Computed values

crystal; space group; system; method; remark; result
Nb3WS8; Cmmm, No. 65; at 6 GPa; LDA; -; average DOS within approximately ±0.4 eV of the Fermi level 0.563 states/eV per atom
CuCd2GaSe4; Cm, No. 8; -; MACE-MPA-0 (machine-learned potential); without LO-TO splitting; highest Γ-point phonon frequency 212 cm^-1
Ca6Sb3Br2Cl; P31m, No. 157; -; PBE+D3(BJ); doubtful; electron effective mass m* 0.33 m0
Li6PBi; P-6m2, No. 187; +1.5% biaxial strain in the (0001) plane; PBE; -; "total energy per atom referenced to zero strain 2.229 meV/atom; mean in-plane stress (negative in compression) 1.316 GPa"
InSc2N3; Immm, No. 71; at 6 GPa; vdW-DF; -; calculated direct gap Eg,dir 1.718 eV
Sr2PbMgNb2O9; P-3m1; at 5 GPa; GLLB-SC; doubtful: the k-points may have missed a band edge, or a crossing of bands; calculated band gap Eg 5.37 eV
Cu7In3; C2, No. 5; -2% uniaxial strain along [010]; PBEsol; -; average DOS within approximately ±0.2 eV of the Fermi level 0.260 states/eV per atom
TiHf2NbC4; C2/m, No. 12; -1.6% biaxial strain in the (100) plane; PET-OMat-S (machine-learned potential); -; atomic volume 11.4 Å³/atom
Zr2S3Te; P3m1, No. 156; on the lattice of W2S3Te; optB88-vdW; -; average DOS within approximately ±0.2 eV of the Fermi level 0.664 states/eV per atom
westerveldite (FeAs); -; -; PBEsol; doubtful: the average over energy may be far from the value at the Fermi level itself, and can even change the other way; average DOS within approximately ±0.4 eV of the Fermi level 0.622 states/eV per atom
Ni10Zn3Si3; Amm2, No. 38; -; PBE; -; calculated band gap Eg 0.00 eV
LuLaPCl; R3m, No. 160; -; PBEsol; -; "mass per unit volume 6.901 g/cm^3; mean distance to the closest neighbouring atom 2.738 angstrom; unit cell dimension a 3.980 angstrom; lattice parameter c 20.01 angstrom; mean bond length between the La site and its 6 nearest neighbours 2.957 angstrom"